First-principles data

With rev-vdW-DF2, we obtain for the reaction CH3CCH3* → CH3CCH2* + H* on Ni/Si-terminated NiSi(111) (remark: this method missed its lab check) an energy barrier for the surface reaction from the adsorbed initial state of 0.94 eV.

With r2SCAN+rVV10//rev-vdW-DF2, we obtain for the transformation of surface-bound Ta(NH2)Br into surface-bound Ta(HBr)(NH) on the nitrogen-terminated (10-11) face of epsilon-TaN (remark: the same calculation in rev-vdW-DF2 missed its lab check; only an estimate, as no saddle converged) an energy barrier for the surface reaction from the adsorbed initial state of 2.85 eV.

Calculations on dissociation of adsorbed TiCl into adsorbed Ti and adsorbed Cl on N/Ti-terminated TiN(100) with rev-vdW-DF2 (remark: this method missed its lab check) yield an energy barrier for the surface reaction from the adsorbed initial state of 1.15 eV.

With RPBE//rev-vdW-DF2, we obtain for the decomposition of surface-bound BHCl to surface-bound BH and chlorine adatom on Ru(0001) an energy barrier for the surface reaction from the adsorbed initial state of 0.45 eV.

Calculations on the reaction Ir(acac)* → Ir(CH3C(O)CHC(CH2)O)* + H* on Si-terminated IrSi(011) (axes b < a < c) (acac: acetylacetonate) with r2SCAN+rVV10//rev-vdW-DF2 (remark: the same calculation in rev-vdW-DF2 missed its lab check) yield an energy barrier for the surface reaction from the adsorbed initial state of 0.72 eV.

Calculations on the reaction Mo(NH)(CO)3* → Mo(CO)3* + NH* on Mo/N-terminated β-Mo2N(001) with optB88-vdW//rev-vdW-DF2 (remark: the same calculation in rev-vdW-DF2 missed its lab check) yield an energy barrier for the surface reaction from the adsorbed initial state of 0.63 eV.

Calculations on the decomposition of surface-bound CH3CH2CHC to surface-bound CH3CHCHC and hydrogen adatom on Ir(111) with RPBE//rev-vdW-DF2 yield an energy barrier for the surface reaction from the adsorbed initial state of 0.96 eV.

Calculations on OSiO* ⟶ SiO* + O* at the Si-terminated (011) facet of RhSi (MnP structure type, lattice constants b < a < c) with optB88-vdW//rev-vdW-DF2 (remark: the same calculation in rev-vdW-DF2 missed its lab check) yield an energy barrier for the surface reaction from the adsorbed initial state of 1.20 eV.

With RPBE//rev-vdW-DF2, we obtain for the dissociation of adsorbed MoF6 into adsorbed MoF5 and F on Zn-precovered Mo(110) (14.3 Zn atoms per nm²) (A = 1.12 nm²) (remark: DFT didn't follow the whole path) an energy barrier for the surface reaction from the adsorbed initial state of 1.10 eV and a transition-state energy referenced to the vapor-phase reactant of 0.25 eV.

With optB88-vdW//rev-vdW-DF2, we obtain for Al(CH2CHCH2)I2* → Al(CH2CHCH2)I* + I* on Al/Ir-terminated IrAl(110) (remark: the same calculation in rev-vdW-DF2 missed its lab check) an energy barrier for the surface reaction from the adsorbed initial state of 0.18 eV and a transition-state energy referenced to the vapor-phase reactant of -3.37 eV.

Calculations on the reaction CO2* → CO* + O* on Al/Ni-terminated NiAl(110) precovered with 8.5 CO per nm² (A = 0.94 nm²) with rev-vdW-DF2 (remark: this method missed its lab check on clean surfaces' barriers; the surface itself rearranges) yield an energy barrier for the surface reaction from the adsorbed initial state of 0.97 eV, a reverse barrier referenced to the products adsorbed separately of 1.28 eV and a transition-state energy referenced to the vapor-phase reactant of 0.77 eV.

Calculations on SiClCH2CHCH2* → SiCH2CHCH2* + Cl* on the Si-terminated NiSi2(111) surface with RPBE//rev-vdW-DF2 yield an energy barrier for the surface reaction from the adsorbed initial state of 0.62 eV.

With RPBE//rev-vdW-DF2, we obtain for splitting of Rh(CH2CHCH2)(CO)2* into co-products Rh(CH2CHCH2)(CO)* and CO* on the (111) face of rhodium an energy barrier for the surface reaction from the adsorbed initial state of 0.22 eV and a transition-state energy referenced to the vapor-phase reactant of -1.41 eV.

With r2SCAN+rVV10//rev-vdW-DF2, we obtain for the reaction Al(N(CH3)2)(Cp)* → Al(Cp)* + N(CH3)2* on Al-terminated γ-TiAl(110) (remark: the same calculation in rev-vdW-DF2 missed its lab check; the slab's lower magnetic state isn't used) an energy barrier for the surface reaction from the adsorbed initial state of 1.03 eV.

Calculations on the dissociation of adsorbed SiH3CH3 into adsorbed CH3 and SiH3 on the Si-terminated (112) surface of tetragonal MoSi2 with r2SCAN+rVV10//rev-vdW-DF2 (remark: the same calculation in rev-vdW-DF2 missed its lab check; the surface itself rearranges) yield an energy barrier for the surface reaction from the adsorbed initial state of 1.25 eV and a transition-state energy referenced to the vapor-phase reactant of 0.93 eV.

Calculations on the reaction Si2H6* → SiH3SiH2* + H* on Si-terminated CoSi2(111) precovered with 5.4 SiCl per nm² (A = 1.12 nm²) with RPBE//rev-vdW-DF2 (remark: the reactant is unbound in this method, so this means little) yield an energy barrier for the surface reaction from the adsorbed initial state of 0.96 eV.